Computed values

- RbHfAsSe (Pmmn): DFT-HSE06 calculated band-gap energy 0.00 eV
- Ca$_{3}$GeI$_{2}$ (010) (C2/m): the study of adsorption in HSE06+D4 (starting from r2SCAN+rVV10's structures) ΔE$_{ads}$(CO) at the HSE06-D4 level -1.98 eV
- Pb$_{3}$SnO$_{6}$ (R3): G0W0 with spin-orbit coupling calculated band-gap energy 1.82 eV
- KGdO$_{2}$ (R$\bar{3}$m): r2SCAN+rVV10 calculated density 5.78 g/cm3, formation energy ΔE$_{cp}$ relative to the most competing phases -159 meV per atom, cohesion energy 5.70 eV/atom [experimental value: density 5.73 g/cm³ (α-NaFeO2 type, X-ray density)]
- olivine LiMnPO$_{4}$: r2SCAN+U formation energy from the elements -2.53 eV/atom
- Ba5Zn3O (P4/nmm), (001) surface: DFT-r2SCAN (remark: on the BaO side of (001), N next to Ba, H to O) energy of dissociatively adsorbed NH$_{3}$ with adjacent fragments, using the r²SCAN functional -0.50 eV
- Rb$_{2}$Ti$_{2}$O$_{5}$ (P$\bar{4}$3m): DD-r2SCANH with spin-orbit coupling calculated band-gap energy 7.50 eV
- ordered Mg$_{0.75}$Zn$_{1.25}$PtO$_{4}$ (P2/m), start: r²SCAN: GW (G₀W₀@r2SCAN) calculated band-gap energy 3.00 eV